Calculated properties

According to DFT-HSE06, a nearest-neighbor Si_{Hf}–Ti_{Hf} pair in monoclinic HfO2 (P2_1/c) (remark: the host may rearrange around Si_Hf–Ti_Hf(+2)) has a transition level above valence band (+2/+1) of 0.31 eV and a transition level below conduction band (+2/+1) of 5.38 eV.
According to r2SCAN with HSE06 band edges, Al_{Ge} in Ge5Si11 (P1) (Wyckoff position 1a (0.49, 0.43, 0.69)) has a transition level above valence band (0/-1) of 0.03 eV and a transition level below conduction band (0/-1) of 1.05 eV.